Simulation summary

| Crystal | Symmetry | System | Method | Total carbon spin population [electrons] | Total sulfur spin population [electrons] | Total silicon spin population [electrons] |
|---|---|---|---|---|---|---|
| 4H-SiC | P63mc | defect pair of S on the C site and a Si-site vacancy (S(C)–V(Si)), 4H polytype, C(h) and Si(k) sites, q = -1, S = 1/2, ~C1 | PBEsol on HSE06 geometries | 0.90 | 0.02 | 0.09 |